First-principles data

According to r2SCAN meta-GGA, AlRh$_5$Ca$_2$P$_2$ [P4/mbm, #127] has a (ρλ)_max (worst transport axis) of 61.7 ×10⁻¹⁶ Ω m².
At the r²SCAN+U level, ZrMnTlF$_7$ [Cmcm, #63] shows a thallium 6s occupation number per atom of 1.9, a VBM-referenced center of mass of the occupied Tl 6s partial DOS of -2.37 eV, a thallium 6p occupation number per atom of 0.3, a VBM-referenced center of mass of the occupied Tl 6p partial DOS of -4.05 eV, a manganese 3d occupation number per atom of 5.1 and a VBM-referenced center of mass of the occupied Mn 3d partial DOS of -1.25 eV.
According to r2SCAN meta-GGA, CePa3O8 [R-3m] has a Ce local moment of 0.88 μ_B.
At the r2SCAN meta-GGA level, ZnRhMg$_2$Ba [P4/mmm, #123] shows a barium 5p occupation number per atom of 6.0, an E$_F$-referenced center of mass of the occupied Ba 5p partial DOS of -14.29 eV, a rhodium 4d occupation number per atom of 9.1, an E$_F$-referenced center of mass of the occupied Rh 4d partial DOS of -2.24 eV, a zinc 3d occupation number per atom of 10 and an E$_F$-referenced center of mass of the occupied Zn 3d partial DOS of -6.85 eV.